DFT results

BaAu9Sb2 (R-3m, #166) by DFT-r2SCAN => lightness in the CIE L*a*b* color space 80, a* (CIELAB colour) 2, CIELAB b* (+ yellow, − blue) 2, CIE 1976 a,b chroma 3
ZrMoAl (Amm2, #38) by DFT-r2SCAN => lightness in the CIE L*a*b* color space 81, a* (CIELAB colour) 2, CIELAB b* (+ yellow, − blue) 2, CIE 1976 a,b chroma 2
Sr2PtAgIn4 (Amm2, #38) by DFT-r2SCAN => lightness in the CIE L*a*b* color space 79, a* (CIELAB colour) 1, CIELAB b* (+ yellow, − blue) -1, CIE 1976 a,b chroma 1
ZrZnGe (I4/mmm, #139) by DFT-r2SCAN => lightness in the CIE L*a*b* color space 74, a* (CIELAB colour) 1, CIELAB b* (+ yellow, − blue) -1, CIE 1976 a,b chroma 1
Mg2In3Sn4 (C2/m) by DFT-r2SCAN => lightness in the CIE L*a*b* color space 89, a* (CIELAB colour) 0.00, CIELAB b* (+ yellow, − blue) -1, CIE 1976 a,b chroma 1
Cr2RhC (R3m) by DFT-r2SCAN => lightness in the CIE L*a*b* color space 85, a* (CIELAB colour) 0.00, CIELAB b* (+ yellow, − blue) 3, CIE 1976 a,b chroma 3
TaMo4 (I4/mmm) by DFT-r2SCAN => lightness in the CIE L*a*b* color space 82, a* (CIELAB colour) 0.00, CIELAB b* (+ yellow, − blue) 1, CIE 1976 a,b chroma 2
Ta4Ir5In (Pmmm) by DFT-r2SCAN => lightness in the CIE L*a*b* color space 77, a* (CIELAB colour) -2, CIELAB b* (+ yellow, − blue) -2, CIE 1976 a,b chroma 3
La2Ni3AuSi4 (P-4m2, #115) by DFT-r2SCAN => lightness in the CIE L*a*b* color space 73, a* (CIELAB colour) -1, CIELAB b* (+ yellow, − blue) 1, CIE 1976 a,b chroma 1
La3Ni2Sn4 (C2/m, #12) by DFT-r2SCAN => lightness in the CIE L*a*b* color space 72, a* (CIELAB colour) -1, CIELAB b* (+ yellow, − blue) 1, CIE 1976 a,b chroma 2
Y4Au3Ge (Pmm2, #25) by DFT-r2SCAN => lightness in the CIE L*a*b* color space 76, a* (CIELAB colour) 3, CIELAB b* (+ yellow, − blue) 6, CIE 1976 a,b chroma 6
Ag5Zn6Al (Immm) by DFT-r2SCAN => lightness in the CIE L*a*b* color space 89, a* (CIELAB colour) 1, CIELAB b* (+ yellow, − blue) 1, CIE 1976 a,b chroma 2
La5RuZn2 (Pbam, #55) by DFT-r2SCAN => lightness in the CIE L*a*b* color space 81, a* (CIELAB colour) -2, CIELAB b* (+ yellow, − blue) 4, CIE 1976 a,b chroma 4
Ni3Pd5 (P4/mmm) by DFT-r2SCAN => lightness in the CIE L*a*b* color space 86, a* (CIELAB colour) 1, CIELAB b* (+ yellow, − blue) 4, CIE 1976 a,b chroma 4
ScRu2Ga (P4/mmm) by DFT-r2SCAN => lightness in the CIE L*a*b* color space 72, a* (CIELAB colour) 1, CIELAB b* (+ yellow, − blue) 1, CIE 1976 a,b chroma 1
Mg3AgGa (C2/m, #12) by DFT-r2SCAN => lightness in the CIE L*a*b* color space 92, a* (CIELAB colour) 0.00, CIELAB b* (+ yellow, − blue) -1, CIE 1976 a,b chroma 1